Simulation summary

We ran r²SCAN on hexagonal Fe₂Sn₃Ti₃ in P6̄2m and found that its worst-axis ρ0λ is 54.6 ×10⁻¹⁶ Ω m².
We ran r²SCAN on orthorhombic LaS₃Tm in Pnma and found that its ΔEf is -2.48 eV atom⁻¹.
When orthorhombic Pr₂S₅Th in Pnma is calculated with r²SCAN, the average Pr Bader charge is 1.99 e, the average Th Bader charge is 2.37 e and the average S Bader charge is -1.27 e.
We ran r²SCAN on La2NiRh3Ga4 in P-4m2 and found that its density of states at the Fermi energy is 0.60 per eV per atom.
When tetragonal Au₂InRh in I4̄m2 is calculated with r²SCAN, the worst-axis ρ0λ is 17.1 ×10⁻¹⁶ Ω m².
We ran r²SCAN on cubic O₉Pt₃Sr₂ in I23 and found that its Vzz at the Sr nucleus is 12.2 ×10²¹ V/m², its strontium electric field gradient (EFG) asymmetry parameter is 0.00, its absolute value of the nuclear quadrupole coupling constant of strontium is 90.2 MHz and its position of the highest-frequency peak in the strontium NQR spectrum is 15.0 MHz.
When cubic Br₆Cs₂MnPd in Fm3̄m is calculated with r2SCAN+U+rVV10, the Cs 5p PDOS per atom integrated over occupied states is 6.0, the barycentre of the filled part of the Cs 5p band referenced to the valence band edge Ev is -6.84 eV, the Mn 3d PDOS per atom integrated over occupied states is 5.2, the barycentre of the filled part of the Mn 3d band referenced to the valence band edge Ev is -3.51 eV, the Pd 4d PDOS per atom integrated over occupied states is 8.8 and the barycentre of the filled part of the Pd 4d band referenced to the valence band edge Ev is -2.10 eV.
When tetragonal CoHfLa in P4/nmm is calculated with r²SCAN, the La 5d PDOS per atom integrated over occupied states is 2.6, the DOS-weighted average of E − EF over occupied La 5d states is -1.68 eV, the La 4f PDOS per atom integrated over occupied states is 0.2, the DOS-weighted average of E − EF over occupied La 4f states is -1.45 eV, the Hf 5d PDOS per atom integrated over occupied states is 3.0 and the DOS-weighted average of E − EF over occupied Hf 5d states is -1.90 eV.